DFT results

With DFT-PBEsol, we obtain for AuBi₂Sm in P4/nmm, #129 an E_g (PBEsol, f bands excluded, Hubbard-I valence) of 0.0 eV.